At the HSE06 + SOC level, Ba2MgSbAs (Cmc21) shows an undoped electrical conductivity over relaxation time at 600 K of 2e-05 ×10¹⁸ per Ω m s and an undoped electrical conductivity over relaxation time at 900 K of 0.0022 ×10¹⁸ per Ω m s.

At the r2SCAN + SOC level, hole transport in Pb2Se5 (P1) (remark: The undoped crystal's own electrons and holes change the coefficient by 10 μV/K or more up to 10¹⁸ per cm³ at 300 K, up to 10¹⁹ at 600 K and up to 10²⁰ at 900 K, and the second set's often at heavier doping and lower temperature too. Those values, of which some even have their sign reversed, hang on the gap, and on giving electrons and holes the same relaxation time. r2SCAN usually makes a gap too narrow. HSE06 gives these bands a gap of 0.59 eV) shows a Seebeck coefficient (1e+18 cm⁻³ doping, 300 K) of 367 μV/K, a Seebeck coefficient (1e+19 cm⁻³ doping, 300 K) of 251 μV/K, a Seebeck coefficient (1e+20 cm⁻³ doping, 300 K) of 104 μV/K and a Seebeck coefficient (1e+21 cm⁻³ doping, 300 K) of 62 μV/K.

At the r2SCAN level, CuF3 (P6_322) (300 K) shows a lattice contribution to the thermal conductivity along a within one grain of size 100 nm of 7.8 W/m-K, a phonon thermal conductivity in the b direction inside one 100 nm grain of 7.8 W/m-K and a phonon thermal conductivity in the c direction inside one 100 nm grain of 15 W/m-K.

According to r2SCAN, Gd2WO6 (P2_12_12_1) (300 K) has a κL of 3.1 W/m-K, a lattice thermal conductivity without isotope scattering of 3.1 W/m-K, a κph with boundary scattering for 100 nm grains of 2.1 W/m-K, a lattice thermal diffusivity (D_lat) of 1.3 mm²/s, a volumetric specific heat at constant volume of 2.39 MJ/(m³ K) and a heat-capacity-weighted relative anharmonic linewidth (% of phonon frequency) of 2.4.

According to HSE06, Si2TeSe3 (Cm) has a high-frequency relative permittivity of 5.11, a RI of 2.26, an optical birefringence of 0.507, an optical reflectivity at photon energies below Eg of 0.150 and an electronic part of the polarisability (αel) of 24.9 Å³ per formula unit.

At the r2SCAN+rVV10 and r2SCAN level, CuAu-I-type GaSb0.5As0.5 shows a largest thickness-shear coupling k² of 1.0 %, a maximum effective transverse piezoelectric coefficient e31,f of 0.27 C m⁻² and a highest piezoelectric harvester figure of merit of 0.5 GPa.

At the r2SCAN+rVV10 level, Sr3Y2UP6 (C2/m) (remark: without LO-TO splitting) shows a top zone-centre optical mode of 314 cm⁻¹.

At the r2SCAN level, TiGa2 (I4_1/amd) shows a maximum phonon energy of 37 meV.

According to HSE06 + SOC, conduction-band electrons in Hf2(CN2)N2 (P-3m1) has a (PF/τ)_max (300 K) of 12 ×10¹⁰ W/(m K² s), a (PF/τ)_max (600 K) of 28 ×10¹⁰ W/(m K² s) and a (PF/τ)_max (900 K) of 44 ×10¹⁰ W/(m K² s).

According to r2SCAN, MnRh2S4 (Fd-3m) has a mean onsite force constant of the manganese atoms of 110 N/m, a mean onsite force constant of the rhodium atoms of 274 N/m and a mean onsite force constant of the sulfur atoms of 172 N/m.

At the r2SCAN level, Cu2HgSiSe2S2 (Fmm2) shows an elastic stiffness constant C44 of 34.6 GPa, an elastic stiffness constant C55 of 35.3 GPa and an elastic stiffness constant C66 of 17.4 GPa.

According to r2SCAN+rVV10, SnP2O6F2 (P-3) has a wavenumber shift per unit pressure of the highest-lying mode of 3.2 cm-1/GPa, a Grüneisen parameter γi of the highest-wavenumber mode of 0.08, a minimum phonon Gruneisen parameter with a low-frequency cutoff of 50 cm-1 of 0.03 and a B of 27 GPa.

At the r2SCAN + SOC level, CaAu2SnSe4 (I222) shows an undoped electrical conductivity over relaxation time at 600 K of 1.2e-05 ×10¹⁸ per Ω m s and an undoped electrical conductivity over relaxation time at 900 K of 0.0016 ×10¹⁸ per Ω m s.

At the r2SCAN level, Lu2Sn2O7 (Fd-3m) shows a Fröhlich polaron constant α of conduction electrons of 1.85, a polaronic binding energy of a conduction electron of 107 meV, a m*_pol (electron) of 0.47 m_0, an αh of 4.14, a h⁺ polaron binding energy of 247 meV and a polaron mass for holes of 5.6 m_0.

According to r2SCAN and HSE06, La2Cu(SeO3)4 (P2_1/c) has a high-frequency relative permittivity of 3.27, an ionic dielectric constant of 5.91, a RI of 1.81, an optical birefringence of 0.098, an optical reflectivity at photon energies below Eg of 0.083 and an electronic part of the polarisability (αel) of 30.8 Å³ per formula unit.

According to r2SCAN and r2SCAN+rVV10, SrCaZnSb2 (Cmc2_1) has a high-frequency relative permittivity of 10.7, an ionic dielectric constant of 7.07, a RI of 3.28, an optical birefringence of 0.130, an optical reflectivity at photon energies below Eg of 0.284 and an electronic part of the polarisability (αel) of 26.7 Å³ per formula unit.